monoclinic RuMo3CN3 [Pm]; DFT-HSE06; calculated band gap Eg 0.00 eV
monoclinic Al2ScYN4 [P2/m], +2.4% equibiaxial strain in (001); DFT-r2SCAN; calculated min. direct gap 1.219 eV
Mg2CdZn2Se5 [R3m], +1.5% biaxial strain in the (0001) plane; DFT-r2SCAN; unit-cell edge length a 4.206 Å; c-axis lattice parameter 50.51 Å; theoretical density 4.420 g/cm³; ⟨dNN⟩ 2.526 Å; shortest Se–neighbor distance in the first coordination shell 2.452 Å; longest Se bond length in the first coordination shell 2.648 Å
La5YSnSiC2 [Immm]; DFT-r2SCAN; theoretical density 5.874 g/cm³; ⟨dNN⟩ 2.747 Å; unit-cell edge length a 7.297 Å; lattice parameter b 7.335 Å; c-axis lattice parameter 10.08 Å; mean bond length at the Y site for 2-fold coordination 2.425 Å